Computed values

compound; space group; case; method; remark; result
amorphous In-Ga oxide (In:Ga = 3:1); -; O atom (bonded to 4 In at 2.12 to 2.25 Å), defect-free, quenched sample 3; LAK on r2SCAN geometries; "such values missed their lab check; a learned potential made the glass; the sign means little, as η is near 1"; ¹⁷O quadrupole coupling constant (C_Q) -1.39 MHz
MoCl5 adsorbed on the amorphous SiO2 surface carrying 4.1 OH per square nanometre; -; coverage 0.69 per nm², intact; HSE06-D3//r2SCAN+rVV10; "the same calculation in r2SCAN+rVV10 missed its lab check; one small patch, and a learned potential made the glass; the surface is metastable, as it has a lower form"; ΔE_ads (negative means binding) -1.05 eV
amorphous Al2O3 with 7.2×10¹⁴ OH/cm²; -; "bis(ethylcyclopentadienyl)ruthenium adsorbed on a full inhibitor layer of bis(dimethylamino)dimethylsilane (bound by SiMe2(NMe2)2 + H* → SiC4H12N* + C2H7N; 1.8 per nm²), 1.11 nm² cell"; optB88-vdW//r2SCAN+rVV10; "not checked against measurements; one patch of a glass that a learned potential made; the slab has a lower form"; molecular E_ads, negative for exothermic adsorption -0.95 eV
beta-Ga2O3; C2/m; vacancy on O's site, threefold (two octahedral Ga neighbors) O site, neutral, 1e20 defects/cm³, averaged over directions; HSE06 (partly with r2SCAN force constants) + T-matrix and Boltzmann transport; "the same calculation in r2SCAN missed its lab check; a lower structure may have been missed; this charge state may not be the stable one"; "phonon thermal conductivity at 200 K 20.8 W/m-K; phonon thermal conductivity at 400 K 10.1 W/m-K; phonon thermal conductivity at 600 K 6.86 W/m-K"